formula	symmetry	case	functional	remark	substitution energy [eV]
Nb2BGe	P6_3/mmc, #194	silicon-on-germanium substitution, substituted fraction x = 1/8	MACE-MPA-0 (machine-learned potential)	-	-0.15
A15 Ta3Au	Pm-3n, #223	silver-on-tantalum substitution, substituted fraction x = 1/24	DFT (r2SCAN)	-	0.85
HfSeTe	P3m1, #156	arsenic-on-selenium substitution (site 1 of 4), substituted fraction x = 1/16	BEEF-vdW	-	1.90
Rb4CdZnSn2	C2/m	In substituting for Zn, 1 in 4	hybrid DFT (HSE06)	doubtful: it includes the strain energy of another functional's geometry	0.20
IrCo2NiAl4	R-3m	Zn substituting for Al (next to 6 Al, 4 Co, 3 Ir and 1 Ni), 1 in 16	DFT (r2SCAN)	doubtful: it includes the strain energy of another functional's geometry	1.40
cubic Ti2C	-	arsenic-on-titanium substitution, substituted fraction x = 1/32	DFT (LDA)	doubtful: it includes the strain energy of another functional's geometry	3.05
Sr2Bi2O5	Pnma, #62	titanium-on-bismuth substitution (site 2 of 2), substituted fraction x = 1/8	DFT (r2SCAN)	-	-3.99
Mg5GaSn	P4/mmm, #123	indium-on-gallium substitution, substituted fraction x = 1/8	DFT-PBEsol	-	0.34
Sn2Ge3STe4	Cm, #8	lithium-on-germanium substitution (6-fold site), substituted fraction x = 1/9	DFT (r2SCAN)	-	-1.80
Sc3SiC	Pm-3m, #221	tin-on-silicon substitution, substituted fraction x = 1/8	DFT (r2SCAN)	-	-0.58
AgHg2BSe4	I-4, #82	magnesium-on-silver substitution, substituted fraction x = 1/4	r²SCAN+D3(BJ)	doubtful: it includes the strain energy of another functional's geometry	-1.83
Ti5Sn2	C2/m, #12	scandium-on-titanium substitution (site 1 of 3), substituted fraction x = 1/20	DFT-PBEsol	-	0.05
Si7CGe6	R3, #146	gallium-on-silicon substitution (site 3 of 3), substituted fraction x = 1/14	DFT (LDA)	-	0.52
Mg3Ru3Ga2B	P31m, #157	mercury-on-gallium substitution, substituted fraction x = 1/6	PET-MAD-S 1.6 (machine-learned potential)	-	1.05
Ba4GeP	Fddd, #70	antimony-on-germanium substitution, substituted fraction x = 1/4	hybrid DFT (HSE06)	doubtful: it includes the strain energy of another functional's geometry	-1.39
Au5Ag4	I4/mmm, #139	copper-on-gold substitution (next to 4 Ag and 8 Au), substituted fraction x = 1/15	DFT-PBEsol	-	0.19
Al5N4As	Cm, #8	tin-on-aluminum substitution (next to 4 N), substituted fraction x = 1/15	hybrid DFT (HSE06)	-	4.52
Ga4P2AsSb	P222_1, #17	tin-on-arsenic substitution, substituted fraction x = 1/4	DFT (r2SCAN)	-	1.92
V2W2CN3	Fmm2	O substituting for N (next to 4 V and 2 W), 1 in 9	DFT-PBEsol	-	-0.44
kotulskite (PdTe)	-	niobium-on-palladium substitution, substituted fraction x = 1/16	optB88-vdW	doubtful: it includes the strain energy of another functional's geometry	0.46
InGa4Al3Sb8	R3m, #160	lead-on-gallium substitution (site 4 of 4), substituted fraction x = 1/16	DFT (LDA)	doubtful: it includes the strain energy of another functional's geometry	1.06
Mg5Zn	R32, #155	mercury-on-zinc substitution, substituted fraction x = 1/8	SCAN+rVV10	doubtful: it includes the strain energy of another functional's geometry	-0.84
In3PAs2	P2_1, #4	germanium-on-indium substitution (site 2 of 3), substituted fraction x = 1/12	r²SCAN+D3(BJ)-ATM+SOC	doubtful: it includes the strain energy of another functional's geometry	1.47
brownmillerite Ca2Al2O5	-	cobalt-on-calcium substitution, substituted fraction x = 1/8	r²SCAN+rVV10	-	5.34
MgLaRhSi2	I-4m2	Zn substituting for Si, 1 in 10	DFT (r2SCAN)	-	1.23
WV2O6	P42/mnm	Ir substituting for V, 1 in 8	r²SCAN+D3(BJ)-ATM	doubtful: it includes the strain energy of another functional's geometry	5.12
MnCo2CuN	P2/m, #10	nickel-on-copper substitution, substituted fraction x = 1/6	hybrid DFT (HSE06)	-	-0.31
TlInTiF6	Cm, #8	chlorine-on-fluorine substitution (site 3 of 4), substituted fraction x = 1/24	DFT (LDA)	doubtful: it includes the strain energy of another functional's geometry	2.33
In2S3	R-3c, #167	iridium-on-indium substitution, substituted fraction x = 1/12	PET-OMat-S (machine-learned potential)	-	0.68
Sr6RhPt	P-31c, #163	silver-on-platinum substitution, substituted fraction x = 1/4	DFT (r2SCAN)	-	1.69
Rh5GaS8	F222	Se substituting for S (next to 1 Ga and 3 Rh), 1 in 16	DFT-PBEsol	-	0.38
Ba2CuO3	Immm	Nb substituting for Cu, 1 in 5	DFT-PBEsol	-	-3.19